When a neutral Te vacancy (6-fold site) in Ba2Bi2O2Te3 (space group C2/m) (27-atom cell) is calculated with r²SCAN, the calculated largest spacing between adjacent energy levels near the Fermi level is 0.944 eV and the calculated gap between the highest occupied and lowest unoccupied levels is 0.944 eV. We ran HSE06 on a (0001) slab of metallic rhodium (Rh) (ca. 13 Å thick, outermost rhodium exchanged for ruthenium) and found that its calculated band gap is 0.0 eV. When the neutral fluorine self-interstitial in rhombohedral Cs2Cu3HfF12 (space group R-3m) (periodic cell with 36 atoms) is calculated with r²SCAN (remark: not the ground state), the total spin moment m_s of the cell is 7 μ_B and the largest local spin magnetic moment μ_spin is 0.996 μ_B. We ran PBEsol on the neutral antimony self-interstitial in triclinic InGa6Sb7 (space group P1) (28 atoms per supercell, pure elements as reference) (remark: doubtful) and found that its formation energy E_f is 2.7 eV. We ran SevenNet-l3i5 (machine-learned potential) on triclinic BaGe7As10P2 (space group P-1) and found that its enthalpy of formation is -0.1 eV atom⁻¹. When YScSb (space group P4/nmm) is calculated with HSE03, the electronic DOS in a window of about ±0.2 eV centered on the Fermi energy is 0.719 states/eV per atom. We ran HSE06 on a neutral Cl vacancy in CuIn2Se3Cl (space group P1) (35-atom cell, from the pure elements) (remark: doubtful: it includes the strain energy of another functional's geometry) and found that its formation energy E_f is 3.1 eV. We ran PBEsol on a neutral zirconium monovacancy (17-fold site) in hexagonal Zr5Sn3S (space group P6_3/mcm) (periodic cell with 36 atoms) and found that its electronic DOS in a window of about ±0.4 eV centered on the Fermi energy is 0.509 states/eV per atom.